Simulation summary

Formula, Space group, System, Functional, Remark, Ordinary weak-field Hall coefficient at 295 K (negative if electron-like) (field along a) [×10⁻¹⁰ m³/C], Ordinary weak-field Hall coefficient at 295 K (negative if electron-like) (field along b) [×10⁻¹⁰ m³/C], Ordinary weak-field Hall coefficient at 295 K (negative if electron-like) (field along c) [×10⁻¹⁰ m³/C], Ordinary weak-field Hall coefficient at 295 K (negative if electron-like) (averaged over directions) [×10⁻¹⁰ m³/C]
YPtGe2, Immm, "structure optimized with r2SCAN, axes chosen so that c > b > a", PBEsol + Boltzmann transport with a constant relaxation time, the same calculation in r2SCAN missed its lab check on Hall coefficients for a constant mean free path; so anisotropic that a polycrystal's value can lie far from the mean, 8.31, 2.46, 7.79, 6.18
Lu7Pd2Te2, Imm2, "crystal structure from r2SCAN, cell edges a, c, b in order of increasing length", HSE06 + Boltzmann transport with a constant relaxation time, the same calculation in r2SCAN missed its lab check on Hall coefficients for a constant mean free path; so anisotropic that a polycrystal's value can lie far from the mean, -3.22, -6.58, -1.31, -3.70